Simulation summary

When [La(C3H3O4)(H2O)8]2+ = [La(C3H2O4)(H2O)8]+ + H+ (aqueous) (ligand, in any protonation state: malonate) is calculated with PBE0-D3(BJ)/SMD//B3LYP-D4 with 12 explicit outer waters (remark: the same calculation in ωB97M-V/SMD missed its lab check; the method's mean absolute error on like measurements is 2.2 log units), the pK_a at 25 °C is -1.8.